We ran harmonic transition-state theory on optB88-vdW//rev-vdW-DF2 on the reaction CH3C* → CH2C* + H* on Si-terminated ZrSi2(021) (axes c < a < b) (remark: the same calculation in rev-vdW-DF2 missed its lab check on barriers) and found that its log10(kf/s⁻¹) at 200 °C is 4.4, its log10(kf/s⁻¹) at 300 °C is 5.7, its log10(kf/s⁻¹) at 400 °C is 6.7 and its lg(k_rev/s⁻¹) at 300 °C, site-normalised, unit coverages is 7.0.

We ran RPBE + Boltzmann transport with electron-phonon scattering on cubic Au2TiAl [Fm-3m] (remark: the same calculation in r2SCAN missed its lab check; the lattice has imaginary phonons at 295 K in one or more functionals) and found that its ρph(295 K) is 51.4 μΩ·cm and its EMFP at 295 K (ρλ product / phonon-limited resistivity) is 2.57 nm.

When hydroxylated monoclinic HfO2(-111) (2.3 terminal OH and 2.3 bridging OH per nm²) with adsorbed NF3 (coverage 0.76 per nm², reacted: split into NF (on O) and 2 × F (on Hf), 2 F-N bonds opened) is calculated with rev-vdW-DF2//r2SCAN+rVV10 (remark: not checked against measurements; other products may be lower), the adsorption energy with surface reaction, referenced to the gas-phase molecule (exothermic negative) is -4.03 eV.

When the O-loss channel forming SbF3⁻ in DEA to gaseous SbOF3 is calculated with r2SCAN-D4//ωB97X-D3(BJ) (remark: not checked against measurements), the thermodynamic threshold (T = 0 K) is 0.97 eV.

We ran rev-vdW-DF2 on the reaction (Cp)* → cyclo[CCHCHCHCH]* + H* on Si-terminated CoSi2(111) precovered with 2.0 Co(Cp) per nm² (1.49 nm² surface supercell) (remark: this method missed its lab check on clean surfaces' barriers; the clean surface's cell may differ in width) and found that its coverage-induced shift of the transition-state energy from its clean-surface value, both relative to the gas phase is -0.02 eV.

We ran rev-vdW-DF2 with HSE06 band edges on Gd on Hf's site in HfZrO4 [P-1] (an ordered alloy, with the pure elements as reservoirs) (remark: the guest's 4f shell is frozen; not checked against measurements) and found that its energy of defect formation with the Fermi level at the gap centre is 1.31 eV and its energetically most favorable charge state, Fermi level halfway between VBM and CBM is -1 e.

When the gas-phase dissociation Ge(SMe)4 → Ge(SMe)3 + SMe is calculated with r2SCAN-D4//ωB97X-D3(BJ) (remark: not checked against measurements), the ΔE_diss(0 K) is 2.91 eV.

We ran PBE0-D3(BJ)//ωB97X-D3(BJ) on the gas-phase ion-pair formation e⁻ + RhMe(CO)2 → RhMe(CO)⁻ + CO⁺ + e⁻ (remark: not checked against measurements) and found that its thermodynamic threshold (T = 0 K) is 14.26 eV.

We ran ωB97X-D3(BJ) on gaseous W(CO)4(OH2) (name: aquatetracarbonyltungsten) and found that its zero-point vibrational energy is 1.599 eV.

When the fcc Rh(111) / 4 atomic planes of rock-salt TaN(001) / fcc Rh(111) junction (listed from the bottom up, matched at 15:10:15 surface cells, strained by up to 2.2%, each crystal's close-packed rows turned from the last one's by 4° then 4°, the two leads twinned) is calculated with r2SCAN meta-GGA (remark: this method missed its lab check; an idealized interface; it has moments that may be an artifact), the interface work of adhesion, TaN/top Rh is 4.14 J/m^2.

When the reaction NH3* + F* → NH2* + HF* on Ru(0001) precovered with 5.9 N per nm² (1.02 nm² surface supercell) is calculated with harmonic transition-state theory on optB88-vdW//rev-vdW-DF2 (remark: the same calculation in rev-vdW-DF2 missed its lab check on clean surfaces' barriers), the log10 of the forward rate constant in s⁻¹ at 200 °C, per site at unit coverages is -0.1, the log10 of the forward rate constant in s⁻¹ at 300 °C, per site at unit coverages is 2.2, the log10 of the forward rate constant in s⁻¹ at 400 °C, per site at unit coverages is 3.8 and the lg(k_rev/s⁻¹) at 300 °C, site-normalised, unit coverages is 8.5.

We ran HSE06-D3(BJ)//r2SCAN+rVV10 with a CCSD(T) cluster correction on the etch step (*N)2(*NH)SiF + H2O(g) → (*N)2SiF(OH)···*NH2 (H2O adding across the Si-N back bond (to *NH)) on β-Si3N4(0001) with 6.0 OH and 6.0 NH per nm² (1.50 nm² cell) (remark: not checked against measurements; the surface is metastable, as it has a lower form) and found that its adsorption energy ΔE_ads of the unreacted species (more negative = more strongly bound) is -0.53 eV and its ΔE (separated reactants → product) is 0.70 eV.

We ran PBE0-D4//rev-vdW-DF2 on solid SnCl2 (chain structure, space group Pnma, 4 formula units per primitive cell) (remark: the same calculation in rev-vdW-DF2 missed its lab check on differences between like compounds; melting and decomposition are ignored; the crystal's vibrations may need more k-points) and found that its log10(p_vap/Pa) at 25 °C is -9.8, its log10(p_vap/Pa) at 250 °C is 0.4, its log10(p_vap/Pa) at 300 °C is 1.6, its log10(p_vap/Pa) at 350 °C is 2.6 and its T_subl at p_sat = 1 Torr is 600 K.

We ran r2SCAN on r2SCAN+rVV10 geometries on the reaction Si-N + H2S → Si-SH + H-N of one molecule with one Si-N bond in amorphous hydrogenated silicon carbonitride (a-SiCN:H) containing 39 at.% hydrogen (Si36N22C28H54 model) (one reaction site selected for a low transition state, bond length 1.71 Å, 4 N on the attacked Si, 1 H and 2 Si on the leaving N, angles to that bond at N of 112° and 127°) (remark: barely checked against measurements; the glass is a bond-switching model; probably about 0.2 eV too low, to judge by coupled cluster on molecules; the attacked bond doesn't fully break; a higher saddle may lie on the way; the product is barely a minimum) and found that its TS energy (relative to the isolated molecule and bare glass) is 0.47 eV and its activation barrier ΔE‡ referenced to the molecule's most stable precursor state at the bond is 0.58 eV.

We ran rev-vdW-DF2 on the reaction Co(acac)3* + H* → Co(acac)2* + Hacac* on Al/Co-terminated CoAl(110) (Hacac: acetylacetone (enol), acac: acetylacetonate) (remark: this method puts whole depositions too far uphill) and found that its ΔEr (each adsorbed species calculated separately) is -0.58 eV.

When Al-terminated CsCl-type NiAl(100) with one adsorbed H atom per cell (131 Å² surface cell) is calculated with r2SCAN meta-GGA (remark: not checked against measurements), the fraction of reflected electrons with conserved in-plane wavevector is 0.96 and the probability of electron reflection into another band is 0.00.